r2SCAN-D4//PBE0-D3(BJ) gives the gas-phase reaction SiH3Cl + NH3 → SiH3(NH2) + HCl (remark: not checked against measurements; the barrier from the reactants' complex may be much higher) an enthalpy of activation at 298 K (one step, relative to separated reactants) of 49.2 kJ mol⁻¹.
PW6B95-D3(BJ)//ωB97X-D3(BJ) predicts that the gas-phase oxidative addition Ir(acac)(cod) + H2O → IrH(acac)(cod)(OH) (acac: acetylacetonate, cod: 1,5-cyclooctadiene) (remark: the same calculation in ωB97M-V missed its lab check on activation energies) has an activation enthalpy at 298 K relative to the separated reactants on the singlet surface of 146.9 kJ mol⁻¹.
ωB97M-V//PBE0-D3(BJ) predicts that the gas-phase reaction Ga(NMe2)3 → GaH(NMe2)2 + MeN=CH2 (remark: not checked against measurements) has a one-step activation enthalpy at 298 K of 189.6 kJ mol⁻¹, a ΔG‡ (298 K, 1 bar), one step of 188 kJ mol⁻¹, a ΔG‡ (500 K, 1 bar), one step of 188 kJ mol⁻¹ and a ΔG‡ (700 K, 1 bar), one step of 187 kJ mol⁻¹.
r2SCAN-D4//ωB97X-D3(BJ) (ωB97X-V for some structures) gives the gas-phase ligand exchange MoOF4 + Si2H6 → MoH(O)F3 + SiH3SiH2F (remark: not checked against measurements) an activation enthalpy at 298 K relative to the separated reactants on the singlet surface of 79.6 kJ mol⁻¹.
PBE0-D3(BJ) gives the gas-phase reaction SnMe3(NHEt) → SnMe3(NH2) + C2H4 (remark: not checked against measurements) a one-step activation enthalpy at 298 K of 246.7 kJ mol⁻¹ and a ΔS^‡ for one step at 298 K, 1 bar of 0 J/(mol K).
PBE0-D3(BJ)//ωB97X-D3(BJ) gives the gas-phase reaction Si(OCH3)3(CH2CH2CH3) + SiH3OH → Si(OCH3)2(OSiH3)(CH2CH2CH3) + CH3OH (second reactant: a molecular model of a lone silanol, in its smallest model; surface modeled: silica) (remark: not checked against measurements) an activation enthalpy at 298 K relative to the separated reactants on the singlet surface of 68.5 kJ mol⁻¹.
r2SCAN-D4//PBE0-D3(BJ) gives the gas-phase reaction SiF3(OiPr) → SiF3(OH) + propene (remark: not checked against measurements) a one-step activation enthalpy at 298 K of 204.8 kJ mol⁻¹.
ωB97M(2)//PBE0-D3(BJ) predicts that the gas-phase reaction W(OMe)6 + H2O → W(OH)(OMe)5 + MeOH (remark: not checked against measurements; the barrier from the reactants' complex may be much higher) has an enthalpy of activation at 298 K (one step, relative to separated reactants) of 55.0 kJ mol⁻¹.